TaPtSe5 [Cmcm], sheet, 2 layers by r²SCAN+D3(BJ) -> density of states within about 0.2 eV of the Fermi energy 0.213 states/eV per atom
PdAl4Si (110) [I41/amd], 6.3 Å thin film by LDA -> density of states within about 0.2 eV of the Fermi energy 0.368 states/eV per atom
Sc2TiRu3Si3 [Amm2] by PBEsol -> θ_D from the mean sound velocity 531.1 K
Bi2SSeTe [Pm] by PET-OMat-S+D3(BJ) (machine-learned potential) -> E_f -0.37 eV per atom